- KCaP (No. 129): PBEsol polycrystalline shear modulus in the Voigt-Reuss-Hill approximation 21.97 GPa, aggregate Young's modulus Y (VRH) 54.20 GPa, C11 67.03 GPa, C12 8.95 GPa, C13 16.14 GPa